Calculated properties

Na14Cu7Ti5Sn2O28 (space group C2/m) | a learned potential, harmonic, on a structure that the potential relaxed and DFT didn't | frequency of the softest zone-centre optic mode with a machine-learning interatomic potential (negative when imaginary) 94 cm-1 | highest zone-centre mode wavenumber from an ML force field neglecting LO/TO splitting 672 cm-1 | lowest phonon frequency at cell-doubling wavevectors from a machine-learning potential (negative if imaginary) 56 cm-1 | frequency of the most unstable phonon mode with a machine-learned interatomic potential (negative, or 0 if all modes are stable) 0 cm-1 | maximum phonon frequency (machine-learning potential) 699 cm-1 | average phonon frequency from a machine-learning interatomic potential 329 cm-1
NaAuGe2Cl6 (space group Pa-3, No. 205) | a learned potential, harmonic, on a structure that the potential relaxed and DFT didn't | frequency of the softest zone-centre optic mode with a machine-learning interatomic potential (negative when imaginary) 15 cm-1 | highest zone-centre mode wavenumber from an ML force field neglecting LO/TO splitting 406 cm-1 | lowest phonon frequency at cell-doubling wavevectors from a machine-learning potential (negative if imaginary) 19 cm-1 | frequency of the most unstable phonon mode with a machine-learned interatomic potential (negative, or 0 if all modes are stable) 0 cm-1 | maximum phonon frequency (machine-learning potential) 407 cm-1 | average phonon frequency from a machine-learning interatomic potential 165 cm-1
LaBiAl2O6 (space group R3) | a learned potential, harmonic, on a structure that the potential relaxed and DFT didn't | frequency of the softest zone-centre optic mode with a machine-learning interatomic potential (negative when imaginary) 70 cm-1 | highest zone-centre mode wavenumber from an ML force field neglecting LO/TO splitting 775 cm-1 | lowest phonon frequency at cell-doubling wavevectors from a machine-learning potential (negative if imaginary) 59 cm-1 | frequency of the most unstable phonon mode with a machine-learned interatomic potential (negative, or 0 if all modes are stable) 0 cm-1 | maximum phonon frequency (machine-learning potential) 778 cm-1 | average phonon frequency from a machine-learning interatomic potential 374 cm-1
GaTiVO6 (space group P42nm, No. 102) | a learned potential, harmonic, on a structure that the potential relaxed and DFT didn't | frequency of the softest zone-centre optic mode with a machine-learning interatomic potential (negative when imaginary) -191 cm-1 | highest zone-centre mode wavenumber from an ML force field neglecting LO/TO splitting 848 cm-1 | lowest phonon frequency at cell-doubling wavevectors from a machine-learning potential (negative if imaginary) -211 cm-1 | frequency of the most unstable phonon mode with a machine-learned interatomic potential (negative, or 0 if all modes are stable) -211 cm-1 | maximum phonon frequency (machine-learning potential) 852 cm-1